At the DFT (PBEsol) level, orthorhombic HfNb2WN4 (Pmm2) (+1% isotropic strain within the (001) plane) shows an average DOS within approximately ±0.2 eV of the Fermi level of 0.205 states/eV per atom, an elastic strain energy of 4.160 meV/atom and a mean in-plane stress (negative in compression) of 6.532 GPa.